- InGaZnO4 (amorphous, quench rate = 3 K/ps), hydroxyl's H at interstitial H (charge -1; with two electrons trapped on metals): DFT (r2SCAN) (remark: such values missed their lab check, which had only other elements; a learned potential made the glass; some sites may ionize in a larger cell; some sites aren't minima in HSE06; most sites include a lasting rearrangement of the glass; most sites are probably less stable than at charge +1) average absolute value of C_Q(²H) across 33 sites 0.235 MHz, ²H nuclear quadrupole coupling constant C_Q (absolute value, minimum over 33 sites) 0.136 MHz, magnitude of the ²H NQCC C_Q, highest of 33 sites 0.312 MHz, 1σ variation over 33 sites in the unsigned ²H NMR quadrupolar coupling C_Q 0.050 MHz, arithmetic mean of the ²H C_Q magnitudes at the 4 sites where the O carrying the H is bound to 1 Ga and 1 Zn 0.217 MHz, arithmetic mean of the ²H C_Q magnitudes at the 4 sites where the O carrying the H is bound to 2 In and 1 Zn 0.241 MHz